First-principles data

gaseous [MoF5]2; PBE0-D3(BJ) (remark: a ground state's spin is unsure); closest Mo-F separation between the central atom and its ligands 1.802 angstrom; r_max(Mo–F), central atom to ligand 2.083 angstrom; IAO atomic charge at the Mo center 2.14 e; central-atom Mo charge from Bader charge analysis 2.94 e; separation of the two central atoms 3.304 angstrom